Simulation summary

With r2SCAN+D3(BJ), we obtain for H3CdSI3 [P1] a mean atomic volume of 29.1 Å^3/atom. With HISS, we obtain for Ag₂Al [#11] a calculated electronic band gap of 0.00 eV. With r²SCAN, we obtain for a neutral As monovacancy (site 2 of 5) in As₅Ga₃In₃P [#6] (supercell of 24 atoms) an average nearest-neighbor outward relaxation at the defect site of -0.180 Å and a maximum host-atom displacement Δr_max of 0.714 Å. With HSEsol, we obtain for the (100) surface of CsNaPo [P4/nmm] (10.7 Å film) an electron affinity of 1.96 eV. Calculations on a neutral Si vacancy (10-fold site) in ZrNi3Ge2Si2 [Pm] (32-atom cell, from the pure elements) with r²SCAN (remark: doubtful: a label or description may not fit the structure that was computed) yield a ΔE_f of 0.66 eV. Calculations on Al₆AsSb₅(100) surface [#5] (6.4 Å thin film) with HSE12 yield a calculated electronic band gap of 0.88 eV. Calculations on a (001) surface slab of HfIn₂ (around 13 angstroms thick, outermost indium swapped out for zinc) with r²SCAN yield a work function φ of 4.00 eV. Calculations on Al-site In in Al₂Pd [#225] (substituted fraction x = 1/32) with HSE (remark: doubtful) yield an electronic density of states near the Fermi level (within about 0.4 eV) of 0.282 states/eV per atom. Calculations on Rh-site Pt (site 1 of 2) in Al₁₆Rh₇Ti₆ [#225] (substituted fraction x = 1/7) with r²SCAN yield a length of lattice vector a of 12.07 Å, an average distance from the dopant site to its 8 nearest neighbors of 2.537 Å and an atomic volume change ΔΩ/Ω_0 of 0.629 %. With GGA-PBEsol, we obtain for Nb3W3Mo [Cm] an electronic density of states near the Fermi level (within about 0.4 eV) of 0.601 states/eV per atom. Calculations on GeOSc(100) surface [#129] (9.2 Å thin film) with r²SCAN yield a calculated electronic band gap of 0.00 eV. With HSE12, we obtain for an ultrathin sheet of Se₆TeTi₂ [#12] (layer number N = 1) an electron affinity of 4.80 eV.